formula, space group, theory, ΔHf [eV per atom]
NpBa2Rb3S6, C2/m, r2SCAN+rVV10, -1.8
VPb2OF6, C2/c, r2SCAN+U, -2.7
PuCaNa2F8, I-4m2, r2SCAN+U, -3.7
Cs2GeOSeS, C2/m, r2SCAN+rVV10, -1.4
GdY2Mg3HgAl2, Amm2, r2SCAN, -0.4
Pd6MnSb2, C2/m, r2SCAN, -0.4
In2NaKBr6, R3, r2SCAN+rVV10, -1.3
AgGeO5As, C2/c, r2SCAN, -1.3
RbTl2ScF6, P21/c, r2SCAN, -3.1
K6CdBr8, Fm-3m, r2SCAN+rVV10, -1.8
Pt7Nb, C2/m, r2SCAN, -0.4
SnScAuTe3, Cmcm, r2SCAN+rVV10, -0.6
Mg6CaSi2, P4/mmm, r2SCAN, -0.2
CmVO3, Pnma, r2SCAN+U, -3.1
Eu2FeN3, P-1, r2SCAN, -0.9
CaLaPd2P2, P-3m1, r2SCAN, -1.3
MgRb2Cl4, I4/mmm, r2SCAN+rVV10, -2.3
NiCaH4, Cmcm, r2SCAN, -0.4
InMg14Sc, P4/mmm, r2SCAN, 0.0
CuYbSb, P63/mmc, r2SCAN, -0.8
SnTiCsCl6, C2, r2SCAN+U+rVV10, -1.7
Yb2Ge, Pnma, r2SCAN, -0.7
YbSiO3, Pm-3m, r2SCAN, -3.0
MnTaSi, Pnma, r2SCAN, -0.6
IrScSi3, I4mm, r2SCAN, -0.7
Ta4GeSiC2, P-6m2, r2SCAN, -0.6
MgAg4Zn4, I4/mmm, r2SCAN, -0.1
Pb3Fr4Cl10, I4/mmm, r2SCAN+rVV10, -1.9
Al2GeO, I-42d, r2SCAN, -1.0
C16H12O5Zn, P2/c, r2SCAN+rVV10, -0.4
Pt2ScB, P6222, r2SCAN, -1.0
Mg2AgRb2F7, I4/mmm, r2SCAN, -3.1